We ran ωB97X-D3(BJ) on the gas-phase protolysis TiCpCl3 + N2H4 → Ti(NH2NH)CpCl2 + HCl and found that its newly formed Ti–N bond distance in product 1 is 1.85 angstrom, its Ti-N Mayer BO (bond formed, product 1) is 1.51, its net atomic charge of Ti in the first product by Hirshfeld partitioning is 0.35 e, its interatomic distance R(H-Cl) of the newly created bond in the second product is 1.28 angstrom and its Mayer bond order (MBO) of the newly formed H–Cl bond in the second product is 0.99.

We ran B3LYP-D4/C-PCM on the first transition state in the aqueous cleavage of the Ti-N bond of Ti(NH2)3-NHTi(NH2)3 (a cluster model of a nitrogen-rich nitride of Ti) by H2O2 (keeping its O-O bond) (3 further explicit waters, etchant at 1 mol/L, a path on which the metal first binds the new group; at this point: Ti-O forms) and found that its r(Ti–N_leaving) is 2.150 angstrom, its imag. freq. (abs. value) is 74 1/cm, its length of the forming Ti–O bond is 3.146 angstrom and its ∠(forming bond, bond to LG) is 93 °.

We ran B3LYP-D4/C-PCM on the intermediate in aqueous HF cleavage of the Ti-N bond of TiF3-NHTi(OH)3, a cluster model of an oxidised Ti nitride surface (3 further explicit waters, etchant at 1 mol/L, a path on which the metal first binds the new group; at this point: with the bond whole and a new group other than water on the metal) and found that its r(Ti–N_leaving) is 2.195 angstrom, its d(Ti–O) of the new bond is 2.134 angstrom and its angle of the new bond relative to the bond to the leaving group is 87 °.